{"formula": "MoNF₂(a) + H(a) → MoNF(a) + HF(a) step on a β-Mo₂N(001) slab with both Mo and N in the terminating layer", "xc": "harmonic transition-state theory on optB88-vdW//rev-vdW-DF2", "remark": "the same calculation in rev-vdW-DF2 missed its lab check on barriers", "log10 of the forward rate constant in s⁻¹ at 200 °C, per site at unit coverages": -5.2, "log10 of the forward rate constant in s⁻¹ at 300 °C, per site at unit coverages": -1.9, "log10 of the forward rate constant in s⁻¹ at 400 °C, per site at unit coverages": 0.5, "log10 of the reverse reaction rate per site in s⁻¹ at unit coverages and 300 °C": 10.2}
{"formula": "reaction PH₂F(g) + e⁻ → PHF⁻(g) + H(g)", "xc": "PBE0-D3(BJ)//ωB97X-D3(BJ)", "remark": "not checked against measurements", "thermodynamic energy threshold E_thr at 0 K [eV]": 2.24}
{"formula": "Si(100)-(2×1), with one OH and one H on each dimer, and every OH on the same side of the row", "case": "gain peak (mostly the symmetric C-H stretch of CH3 bonded to Si) in the infrared difference spectrum (after less before, reacting groups only, field normal to the surface, 20 cm-1 line width) of the step O-H* + SiMe3(NMe2) → O-SiMe3* + HNMe2, 1.2 nm² cell", "xc": "r2SCAN+rVV10", "remark": "not checked against measurements; this method's intensities are noisy on Si and Ge, and weak ones by twofold or more; the product may have lower forms", "gain in integrated IR intensity per cell, taken as that of one line of matching height [km/mol]": 3.7}
{"formula": "a free-standing (001) film of 9 cation layers cut from rutile (P42/mnm) TiO2", "case": "bare", "xc": "one-shot HSE06 on r2SCAN+rVV10 orbitals and geometries", "remark": "not checked against measurements; one-shot gaps come out too wide in this compound; the k-mesh can miss a band edge", "depth of the conduction band minimum below the vacuum level, averaged over both faces [eV]": 3.07, "computed energy gap (counting any surface states) [eV]": 3.73}
{"formula": "isolated neutral Ar–Nb diatomic system", "case": "lowest-lying state found, measured from the free-atom dissociation limit", "xc": "scalar-relativistic MP2", "remark": "not checked against measurements", "interaction potential at an internuclear distance of 1.4 Å [eV]": 26.60, "interaction potential at an internuclear distance of 1.5 Å [eV]": 18.21, "interaction potential at an internuclear distance of 1.6 Å [eV]": 12.49, "interaction potential at an internuclear distance of 1.8 Å [eV]": 5.578, "interaction potential at an internuclear distance of 2 Å [eV]": 2.277, "interaction potential at an internuclear distance of 2.2 Å [eV]": 0.837}
{"formula": "bond scission of adsorbed MoOI₂ that gives MoOI* and I* on molybdenum (111)", "xc": "harmonic transition-state theory on rev-vdW-DF2", "remark": "this method missed its lab check on barriers", "log10 of the reverse reaction rate per site in s⁻¹ at unit coverages and 300 °C": 9.5}
{"formula": "ZnInGaO4", "sg": "R3m", "case": "Ta on Zn's site, ordered model, charge +3, no free-carrier scattering, averaged over directions", "xc": "HSE06 (partly with r2SCAN force constants) + T-matrix and Boltzmann transport", "remark": "the same calculation in r2SCAN missed its lab check on dopants that give free carriers; the defect's scattering is probably a little low; the real, disordered material conducts heat much less well", "defect concentration for a 10% reduction in lattice thermal conductivity at 300 K [cm^-3]": 1.3e+19, "defect concentration for a 50% reduction in lattice thermal conductivity at 300 K [cm^-3]": 2.8e+20}
{"formula": "the gas-phase dissociation MoOCl(NEt2) → MoCl(NEt2) + O", "xc": "ωB97M-V//ωB97X-D3(BJ)", "remark": "not checked against measurements; a ground state's spin is unsure", "bond dissociation energy at 0 K [eV]": 6.44}
{"formula": "thermal ALD of Ru on Ru(0001) from Ru(chd)(CO)3, then O3, then H2", "case": "doses: 10 Pa for 2 s then 100 Pa for 10 s then 100 Pa for 10 s, with 5 s purges, chd: 1,3-cyclohexadiene", "xc": "a mean-field microkinetic model on RPBE//rev-vdW-DF2 (worse than guessing on published processes)", "remark": "this model missed its lab check; the model has no sink for the precursor's carbon, so any that stays limits growth; no growth of Ru, with solid RuO2 favoured; that may be false, as this functional puts deposition too far uphill", "net growth per cycle (GPC) of Ru at 100 °C [atoms/nm²]": 0.00}
{"formula": "amorphous Sc80Al20", "case": "melt-quenched, atoms at rest", "xc": "LDA + Kubo-Greenwood on PBEsol geometries", "remark": "the same calculation in r2SCAN missed its lab check on glasses; a learned potential made the glass", "ρ_0 [micro-ohm cm]": 209}
{"formula": "SiH₄* → SiH₃* + H* on Si-terminated C54-TiSi₂(111) with 7.3 Cl/nm² preadsorbed", "case": "simulation cell of 1.36 nm² in the surface plane", "xc": "rev-vdW-DF2", "remark": "this method missed its lab check on clean surfaces' barriers; the surface itself rearranges; the layer rearranges into a lower form than its reference; the layer has a lower arrangement that the search missed; counts from the reactant's rearranged layer; the top may be too high, as its layer is in a higher form than the reactant's; may include a further rebuilding of the surface", "activation barrier relative to the adsorbed reactant [eV]": 0.57}
{"formula": "Hf(NMe2)4 adsorbed on Si0.5Ge0.5(100), with OH on each dimer's Si and H on its Ge, on alternate sides of the row", "case": "coverage 0.82 per nm², intact", "xc": "r2SCAN+rVV10", "remark": "one random arrangement of the alloy; at best metastable, as a reacted form is lower in r2SCAN+rVV10", "energy cost of deforming the surface to its adsorbed geometry [eV]": 2.19, "deformation energy of the adsorbate [eV]": 1.22, "interaction energy between the deformed adsorbate and the deformed surface [eV]": -4.59, "nonlocal correlation contribution to the adsorption energy (dispersion) [eV]": -0.78}
{"formula": "gas-phase dissociative ionization e⁻ + BH2(NMe2) → BH2 + NMe2⁺ + 2 e⁻", "xc": "ωB97M-V//ωB97X-D3(BJ)", "remark": "not checked against measurements; a ground state's spin is unsure; the ion is taken intact, though it has a lower isomer", "thermodynamic energy threshold E_thr at 0 K [eV]": 14.52}
{"formula": "α-cristobalite SiO₂(101) at a hydroxyl coverage of 4.9 nm⁻² (one OH per silanol Si)", "case": "reaction O-AlBr2* + H → O-AlBr* + HBr (ligand's removal by a hydrogen atom; following O-H* + AlBr3 → O-AlBr2* + HBr; the grafted Al is bonded to one O and one OH of the surface), periodic cell with a 1.63 nm² cross section", "xc": "RPBE//r2SCAN+rVV10", "remark": "not checked against measurements", "transition-state energy above the adsorbed reactants [eV]": 0.38, "energy of the activated complex with the isolated reactants taken as zero [eV]": 0.47, "activation barrier for the reverse reaction, starting from the adsorbed products [eV]": 0.03, "overall kinetic barrier (largest E_later − E_earlier over all pairs of states, counting desorption) [eV]": 0.47}
{"formula": "CsCl-type RhAl(110) / Si-terminated fluorite NiSi2(111) junction", "case": "listed from the bottom up, strained by up to 1.4%, each crystal's close-packed rows turned from the last one's by 9°", "xc": "r2SCAN meta-GGA", "remark": "an idealized interface", "areal net Bader charge density of the lower RhAl slab [e/nm²]": 0.9, "areal net Bader charge of the upper NiSi₂ [e/nm²]": -0.9}
{"formula": "α-GaN", "case": "substitutional Fe impurity at the Ga site (Fe(Ga)), q = +1, S = 4/2, without phonon–carrier scattering, n_def = 1×10²⁰ cm⁻³", "xc": "r2SCAN + T-matrix and Boltzmann transport", "remark": "this method missed its lab check on dopants that give free carriers; the defect's scattering is probably a little low; leaves out scattering by the defect's spin or reorientation; sensitive to a small gap between the defect's levels", "lattice thermal conductivity perpendicular to the c axis at 300 K [W/m-K]": 135, "c-axis lattice thermal conductivity κ_L at 300 K [W/m-K]": 134}
{"formula": "otherwise H-covered Ge(001)-2×1", "case": "reaction Si4H10(g) → Si2H5* + Si2H5* (dissociative adsorption) at the two atoms of one dimer (bare Ge and bare Ge), 2.56 nm² cell", "xc": "RPBE//r2SCAN+rVV10", "remark": "not checked against measurements", "adsorption energy of the reactant before it reacts (negative values mean binding) [eV]": 0.29, "energy change on going from the separated reactants to the product [eV]": -0.91}
{"formula": "the gas-phase dissociation Nb(OMe) → Nb + OCH3", "xc": "CCSD(T)//ωB97X-D3(BJ)", "remark": "not checked against measurements", "bond dissociation energy at 0 K [eV]": 4.32}
{"formula": "aqueous [CoF5(H2O)]²⁻", "case": "octahedral, singlet", "xc": "B3LYP-D4/C-PCM with no outer waters", "remark": "a species may have a lower form", "highest harmonic vibrational frequency [cm⁻¹]": 3775}
{"formula": "oxygen-deficient Al-doped rutile TiO₂ (2 Ti-site Al and 1 O vacancy in 8 f.u.)", "case": "lowest arrangement found, (110) film strained 50% of the way to the lattice of IrO2, space group Cm, the ideal rutile cell's axes a ≤ b, single domain at 0 K and fixed strain", "xc": "DFT (PBEsol)", "remark": "the same calculation in r2SCAN+rVV10 missed its lab check; the cell is polar, so this may be a frozen ferroelectric's response; undoped rutile TiO2 comes out much too soft", "min. principal dielectric constant (static)": 28.5, "intermediate principal static dielectric constant": 33.4, "largest principal static dielectric constant": 86.2}
{"formula": "a shorted capacitor of tetragonal (P4mm) BaTiO3 (001) between SrO-ended SrRuO3(001) electrodes", "case": "17 cation planes thick, ending in TiO2, cubic perovskite SrRuO3 strained to fit the film, abrupt single-domain model, with Hf in place of all the outermost cations at its top interface, polarized away from the top interface", "xc": "r2SCAN+rVV10", "remark": "not checked against measurements", "out-of-plane electric field in the film (negative when opposite to the polarization) [MV/cm]": -2.1}
{"formula": "Ti-doped tetragonal ZrO₂ (P42/nmc) with 6.25% of the cation sites substituted", "case": "Zr₃₀Ti₂O₆₄ SQS supercell, one configuration, matched to the polar phase's (111) plane at -1% biaxial strain, own lowest-energy orientation", "xc": "r2SCAN+rVV10", "remark": "this method missed its lab check", "energy difference from the polar Pca2_1 film, E − E_film(Pca2_1) [meV per formula unit]": 13.0}
{"formula": "the reaction AlH(CH3)Cl* → AlHCl* + CH3* on Al/Co-terminated CoAl(110)", "xc": "harmonic transition-state theory on rev-vdW-DF2", "remark": "this method missed its lab check on barriers; no saddle, as the path falls straight to the products", "log10 k_f(200 °C) in s⁻¹": 10.2, "log10 k_f(300 °C) in s⁻¹": 10.5, "log10 k_f(400 °C) in s⁻¹": 10.8, "log10 of the reverse reaction rate per site in s⁻¹ at unit coverages and 300 °C": 8.5, "log10 of the reaction probability per gas-surface collision at 300 °C": 0.0}
{"formula": "amorphous In-Ga-Zn oxide (In:Ga:Zn = 5:1:6)", "case": "O atom (neighbours Zn at 1.91 Å (which has 4 O), In at 2.12 Å (6 O), In at 2.22 Å (6 O), In at 2.51 Å (6 O)), defect-free, quenched sample 3, rearranged to a lower form, 1 eV broadening, energy scale calibrated to ZnO's measured peak", "xc": "LAK with a full core hole on r2SCAN geometries", "remark": "not checked against measurements; a learned potential made the glass", "oxygen K-edge photoabsorption cross section at peak 1 of 4 [Mb]": 0.97, "O K-edge XAS peak cross-section (peak 2 of 4) [Mb]": 0.78, "O K-edge XANES peak cross-section (peak 3 of 4) [Mb]": 0.73, "O K-edge XAS peak cross-section (peak 4 of 4) [Mb]": 0.34}
{"formula": "C", "sg": "Fd-3m", "case": "Se on C's site, charge +2, no free-carrier scattering, 1e20 defects/cm³", "xc": "PBEsol (partly with r2SCAN force constants) + T-matrix and Boltzmann transport", "remark": "the same calculation in r2SCAN missed its lab check on dopants that give free carriers; from a small supercell, whose images affect the defect strongly", "lattice contribution to thermal conductivity at 300 K including boundary scattering with L_b = 20 nm [W/m-K]": 65.0, "lattice contribution to thermal conductivity at 300 K including boundary scattering with L_b = 100 nm [W/m-K]": 176, "lattice contribution to thermal conductivity at 300 K including boundary scattering with L_b = 1000 nm [W/m-K]": 330}
{"formula": "O vacancy near the interface of HfO₂/SiO₂ on the (110) surface of Si", "case": "2.2 Å into the amorphous SiO2 from interface 2, the first interface of SiO2 with HfO2, at a site bonded to 1 Hf + 1 Si", "xc": "HSE06 hybrid DFT", "remark": "one site in one model; one charge is only metastable; this method missed its lab check", "E(+2/+1) − E_V, with E_V of Si [eV]": -0.96, "E_CBM(Si) − ε(+2/+1) [eV]": 2.09, "ε(+2/+1) − E_VBM, a-SiO₂ [eV]": 2.68, "thermodynamic transition level (+2/+1), energy below the conduction band minimum of amorphous SiO₂ [eV]": 4.79, "ε(+2/+1) − E_VBM, a-HfO₂ [eV]": 1.89, "thermodynamic transition level (+2/+1), energy below the conduction band minimum of amorphous HfO₂ [eV]": 3.66}
{"formula": "the reaction Cu(hfac)2* → Cu(CF3C(O)CC(CF3)O)(hfac)* + H* on Al-terminated θ-CuAl2(001) precovered with 15.9 Al per nm²", "case": "1.83 nm² cell, hfac: hexafluoroacetylacetonate", "xc": "optB88-vdW//rev-vdW-DF2", "remark": "the same calculation in rev-vdW-DF2 missed its lab check on clean surfaces' barriers; it may split as it lands; only an estimate, as no saddle converged", "activation barrier relative to the adsorbed reactant [eV]": 2.46}
{"formula": "rearranged form of bare β-Si3N4(0001), after replacing 5.3 N per nm² by 3 F each", "case": "removal of one surface atom as SiF4(g), 1.50 nm² cell", "xc": "HSE06//r2SCAN+rVV10", "remark": "not checked against measurements; a rebuilt layer, which a real surface needn't reach; an upper bound", "removal energy of the most easily removed site found, with surface species providing any ligands [eV]": 1.18}
{"formula": "1L WS₂ covered by amorphous HfO₂", "case": "O atom (bonded to 2 Hf at 1.97 to 1.98 Å with an angle of 133°; 2.2 Å into the amorphous HfO2 from the interface) in a stack", "xc": "HSE06 ΔSCF on HSE06+D3(BJ) geometries", "remark": "atoms' shifts narrowly missed their lab check; one small model of the interface", "O 1s chemical shift from the average binding energy in the bulk-like region of the amorphous HfO₂ [eV]": -0.91}
{"formula": "the reactant complex of the gas-phase ligand exchange RhF6 + Si2H6 → RhHF5 + SiH3SiH2F", "case": "quartet", "xc": "ωB97X-D3(BJ)", "r(Si–F) for the bond made in the reaction [angstrom]": 1.72, "silicon-fluorine bond order from Mayer analysis for the bond that the reaction forms": 0.67}
{"formula": "amorphous ternary oxide containing indium and gallium in a mole ratio of 2 to 1", "case": "Ga atom (neighbours O at 1.84, 1.85, 1.90 and 2.00 Å; nearest metal In at 3.03 Å; 1.97 Å from the defect) at an O vacancy (charge +1; the missing O was bonded to 1 In and 2 Ga; nearest metals Ga at 2.0 Å, In at 2.1 Å, Ga at 2.6 Å, Ga at 2.9 Å and In at 3.6 Å)", "xc": "HSE06 on r2SCAN geometries", "remark": "not checked against measurements; a learned potential made the glass; the structure isn't a minimum in HSE06; it may ionize in a larger cell; this method's Ga and In couplings were 30 to 70% too small in two measured radicals; the isotropic part lacks core polarization; this form is never the stable one in HSE06", "isotropic average Tr(A)/3 of the ⁶⁹Ga hyperfine tensor [MHz]": 562, "⁶⁹Ga principal hyperfine coupling (smallest in magnitude) [MHz]": 540, "intermediate-magnitude principal value of the ⁶⁹Ga hyperfine tensor [MHz]": 545, "largest-magnitude principal value of the ⁶⁹Ga hyperfine tensor [MHz]": 600}
{"formula": "gaseous ZrCl3Br⁺", "case": "doublet, cation of: bromotrichlorozirconium", "xc": "ωB97X-D3(BJ)", "θ_max(Cl–Zr–Cl) [deg]": 116}